At the binary-encounter-Bethe (BEB) theory on Hartree-Fock orbitals with an ωB97M-V threshold level, gaseous InEt2Cl (name: chlorodiethylindium) (remark: not checked against measurements) shows a total cross section for ionization by electron impact at 70 eV of 18.3 Å², a total cross section for ionization by electron impact at 100 eV of 17.8 Å², a total cross section for ionization by electron impact at 200 eV of 14.2 Å², a total cross section for ionization by electron impact at 500 eV of 8.41 Å² and a total cross section for ionization by electron impact at 1000 eV of 5.13 Å².

At the binary-encounter-Bethe (BEB) theory on Hartree-Fock orbitals with an ωB97M-V threshold level, gaseous SnH3(SMe) (name: trihydrido(methanethiolato)tin) (remark: not checked against measurements) shows a total cross section for ionization by electron impact at 70 eV of 11.8 Å², a total cross section for ionization by electron impact at 100 eV of 11.0 Å², a total cross section for ionization by electron impact at 200 eV of 8.18 Å², a total cross section for ionization by electron impact at 500 eV of 4.56 Å² and a total cross section for ionization by electron impact at 1000 eV of 2.71 Å².

According to binary-encounter-Bethe (BEB) theory on Hartree-Fock orbitals with an ωB97M-V threshold, gaseous MoMeCl (name: chloro(methyl)molybdenum) (remark: not checked against measurements; Hartree-Fock's electronic state may differ from DFT's) has a total cross section for ionization by electron impact at 70 eV of 11.6 Å², a total cross section for ionization by electron impact at 100 eV of 11.2 Å², a total cross section for ionization by electron impact at 200 eV of 8.75 Å², a total cross section for ionization by electron impact at 500 eV of 5.08 Å² and a total cross section for ionization by electron impact at 1000 eV of 3.07 Å².

According to binary-encounter-Bethe (BEB) theory on Hartree-Fock orbitals with an ωB97M-V threshold, gaseous Ga(vinyl)3 (name: trivinylgallium) (remark: not checked against measurements) has a total cross section for ionization by electron impact at 70 eV of 17.5 Å², a total cross section for ionization by electron impact at 100 eV of 17.0 Å², a total cross section for ionization by electron impact at 200 eV of 13.5 Å², a total cross section for ionization by electron impact at 500 eV of 8.04 Å² and a total cross section for ionization by electron impact at 1000 eV of 4.95 Å².

At the binary-encounter-Bethe (BEB) theory on Hartree-Fock orbitals with an ωB97M-V threshold level, gaseous Ti(SH)3 (name: tris(sulfanyl)titanium) (remark: not checked against measurements; its ionization threshold is unsure; Hartree-Fock's electronic state may differ from DFT's) shows a total cross section for ionization by electron impact at 70 eV of 15.4 Å², a total cross section for ionization by electron impact at 100 eV of 14.5 Å², a total cross section for ionization by electron impact at 200 eV of 11.0 Å², a total cross section for ionization by electron impact at 500 eV of 6.24 Å² and a total cross section for ionization by electron impact at 1000 eV of 3.73 Å².

According to binary-encounter-Bethe (BEB) theory on Hartree-Fock orbitals with an ωB97M-V threshold, gaseous SiF2(NH3) (name: amminedifluorosilicon) (remark: not checked against measurements) has a total cross section for ionization by electron impact at 70 eV of 7.41 Å², a total cross section for ionization by electron impact at 100 eV of 7.52 Å², a total cross section for ionization by electron impact at 200 eV of 6.38 Å², a total cross section for ionization by electron impact at 500 eV of 3.97 Å² and a total cross section for ionization by electron impact at 1000 eV of 2.47 Å².

At the binary-encounter-Bethe (BEB) theory on Hartree-Fock orbitals with an ωB97M-V threshold level, gaseous ZnH(tBu) (name: (tert-butyl)hydridozinc) (remark: not checked against measurements) shows a total cross section for ionization by electron impact at 70 eV of 14.1 Å², a total cross section for ionization by electron impact at 100 eV of 13.8 Å², a total cross section for ionization by electron impact at 200 eV of 11.2 Å², a total cross section for ionization by electron impact at 500 eV of 6.79 Å² and a total cross section for ionization by electron impact at 1000 eV of 4.23 Å².

According to binary-encounter-Bethe (BEB) theory on Hartree-Fock orbitals with an ωB97M-V threshold, gaseous BCl(OEt) (name: chloro(ethoxo)boron) (remark: not checked against measurements) has a total cross section for ionization by electron impact at 70 eV of 11.2 Å², a total cross section for ionization by electron impact at 100 eV of 11.0 Å², a total cross section for ionization by electron impact at 200 eV of 8.87 Å², a total cross section for ionization by electron impact at 500 eV of 5.25 Å² and a total cross section for ionization by electron impact at 1000 eV of 3.19 Å².

According to binary-encounter-Bethe (BEB) theory on Hartree-Fock orbitals with an ωB97M-V threshold, gaseous SnCl2(NMe2) (name: dichloro(dimethylamido)tin) (remark: not checked against measurements; its ionization threshold is unsure) has a total cross section for ionization by electron impact at 70 eV of 17.6 Å², a total cross section for ionization by electron impact at 100 eV of 16.8 Å², a total cross section for ionization by electron impact at 200 eV of 12.9 Å², a total cross section for ionization by electron impact at 500 eV of 7.42 Å² and a total cross section for ionization by electron impact at 1000 eV of 4.45 Å².

According to binary-encounter-Bethe (BEB) theory on Hartree-Fock orbitals with an ωB97M-V threshold, gaseous InHI2 (name: hydridodiiodoindium) (remark: not checked against measurements) has a total cross section for ionization by electron impact at 70 eV of 14.3 Å², a total cross section for ionization by electron impact at 100 eV of 13.3 Å², a total cross section for ionization by electron impact at 200 eV of 9.93 Å², a total cross section for ionization by electron impact at 500 eV of 5.67 Å² and a total cross section for ionization by electron impact at 1000 eV of 3.42 Å².

At the binary-encounter-Bethe (BEB) theory on Hartree-Fock orbitals with an ωB97M-V threshold level, gaseous TeHPh (name: hydrido(phenyl)tellurium) (remark: not checked against measurements) shows a total cross section for ionization by electron impact at 70 eV of 18.0 Å², a total cross section for ionization by electron impact at 100 eV of 17.1 Å², a total cross section for ionization by electron impact at 200 eV of 13.1 Å², a total cross section for ionization by electron impact at 500 eV of 7.51 Å² and a total cross section for ionization by electron impact at 1000 eV of 4.51 Å².

At the binary-encounter-Bethe (BEB) theory on Hartree-Fock orbitals with an ωB97M-V threshold level, gaseous Pt(CO)4 (name: tetracarbonylplatinum) (remark: not checked against measurements; Hartree-Fock's electronic state may differ from DFT's) shows a total cross section for ionization by electron impact at 70 eV of 15.4 Å², a total cross section for ionization by electron impact at 100 eV of 15.8 Å², a total cross section for ionization by electron impact at 200 eV of 13.5 Å², a total cross section for ionization by electron impact at 500 eV of 8.41 Å² and a total cross section for ionization by electron impact at 1000 eV of 5.23 Å².